## Sb2AsTeS (space group C2/m, #12)
r2SCAN+D3(BJ) results
mean nearest-neighbour (NN) separation for sulfur: 2.432 Å
mean nearest-neighbour (NN) separation for tellurium: 2.819 Å

## YInSeS2 (space group Cm)
HSE06+D3 results
mean nearest-neighbour (NN) separation for sulfur: 2.466 Å

## ordered NbSnTe0.5S2.5Se (space group Cm, #8)
r2SCAN+rVV10 results
mean nearest-neighbour (NN) separation for sulfur: 2.447 Å
mean nearest-neighbour (NN) separation for tellurium: 2.749 Å

## ordered InGaTe1.5S1.5 (space group Cm, #8)
r2SCAN+D3(BJ) results
mean nearest-neighbour (NN) separation for sulfur: 2.358 Å
mean nearest-neighbour (NN) separation for tellurium: 2.591 Å

## ordered NbSnTe2.5S0.5Se (space group Cm, #8)
r2SCAN+rVV10 results
mean nearest-neighbour (NN) separation for sulfur: 2.407 Å
mean nearest-neighbour (NN) separation for tellurium: 2.827 Å

## Cs2SeTeS (space group Cc, #9)
HSE06 results
mean nearest-neighbour (NN) separation for sulfur: 2.210 Å
mean nearest-neighbour (NN) separation for tellurium: 2.585 Å